## Ca2CuNi2 (Immm, no. 71)
r2SCAN meta-GGA results
formation energy from the elements: -0.10 eV per atom

## ordered Sr0.5Ca0.5Ga (Amm2, no. 38)
HSE06 hybrid DFT results
remark: doubtful: it includes the strain energy of another functional's geometry
formation energy from the elements: -0.42 eV per atom

## Sn3CGe2 (I-4m2, no. 119)
DFT (PBEsol) results
formation energy from the elements: 0.46 eV per atom

## CaScB4 (P6/mmm, no. 191)
r2SCAN meta-GGA results
formation energy from the elements: -0.57 eV per atom

## HfSiCSn (R3m, no. 160)
MS2 results
remark: doubtful: it includes the strain energy of another functional's geometry
formation energy from the elements: 0.58 eV per atom

## Mo3Ag (Immm, no. 71)
r2SCAN+SOC results
formation energy from the elements: 0.48 eV per atom

## Mg2ZrSO3 (Cm)
DFT-LDA results
formation energy from the elements: -2.67 eV per atom

## MgGa3O (Pm-3m, no. 221)
DFT (PBEsol) results
formation energy from the elements: -0.21 eV per atom

## CaCu2As2 (P-3m1, no. 164)
HSE06 hybrid DFT results
remark: doubtful: it includes the strain energy of another functional's geometry
formation energy from the elements: -0.44 eV per atom

## GaSbNAs (Pmn2_1, no. 31)
WC results
formation energy from the elements: 0.13 eV per atom

## BaSrMg4In2Ga2 (Amm2, no. 38)
r2SCAN+rVV10+SOC results
formation energy from the elements: -0.39 eV per atom

## CaZnGe (F-43m, no. 216)
PET-MAD-S 1.6 (machine-learned potential) results
formation energy from the elements: -0.44 eV per atom

## Na2ZnGeSe4 (Pc, no. 7)
r2SCAN meta-GGA results
formation energy from the elements: -0.86 eV per atom

## Mg2Zn2STe3 (Pmm2, no. 25)
SevenNet-0 (machine-learned potential) results
formation energy from the elements: -0.77 eV per atom

## ScBi3Se4Te2 (Cm, no. 8)
DFT-LDA results
remark: doubtful: it includes the strain energy of another functional's geometry
formation energy from the elements: -0.57 eV per atom

## barium disulfide (Immm, no. 71)
DFT-LDA results
formation energy from the elements: -1.54 eV per atom